Computed values

formula; case; theory; remark; result
short-circuited Pt(111)/wurtzite Al0.67Sc0.33N(0001)/Pt(111) capacitor; 8 cation planes thick, ordered alloy with zigzag chains of the rarer cation, fcc Pt strained to fit the film, abrupt single-domain model, with Al in place of the metal of the electrode's first plane at its top interface, at the bottom electrode; RPBE on r²SCAN+rVV10 geometries; "the same calculation in r2SCAN+rVV10 missed its lab check; an electrode reconstructed; includes any change in the interface's bonding"; n-type Schottky barrier for P away from the electrode relative to P toward it -0.39 eV
single Nb atom adsorbed on Cu(100); -; DFT (PBEsol); the same calculation in r2SCAN+rVV10 missed its lab check on metal adatoms; energy change on adsorbing an isolated atom on the surface (negative if bound) -4.395 eV
corundum (Al2O3); aluminum-site magnesium complexed with aluminum-site zirconium (MgAl–ZrAl), charge -1, spin 1/2, about C1 symmetry, nucleus: O with 3 Al at 1.82 to 1.94 Å and 1 Zr at 2.09 Å, 2.09 Å from the atom with the most spin; PBEsol on HSE06 geometries; -; "¹⁷O isotropic hyperfine coupling constant 3.01 MHz; A_dip(¹⁷O) (A∥ = A_iso + 2A_dip) -5.31 MHz; ¹⁷O nuclear quadrupole coupling e²Qq/h -2.61 MHz; spin density integrated over the atom's Voronoi cell 0.066 electrons"
a-InGaZnO (In:Ga:Zn = 1:2:1); "Ga atom (bonded to 4 O; to 5 O without the defect; 2.50 Å from the defect) at an O vacancy holding two H (charge +2; as one H on metal and a hydroxyl; the missing O was bonded to 2 In, 1 Ga and 1 Zn; nearest metals Zn at 2.0 Å, In at 2.2 Å, In at 2.3 Å, Ga at 2.5 Å and In at 3.4 Å)"; HSE06 on r²SCAN geometries; "such values missed their lab check; a learned potential made the glass"; gallium-71 quadrupolar coupling C_Q 14.2 MHz